{"compound": "Ga dangling bond (backed by two As and one O) with Ge in place of the Ga near the interface of Al2O3 on Ga-terminated GaAs(001)", "system": "0.7 Å below interface 1 on the GaAs side, top Al2O3/cation-terminated GaAs(001) interface", "method": "TASK", "remark": "one site in one model; shallow levels aren't counted", "charge state stable throughout the band gap of GaAs [e]": 0.00}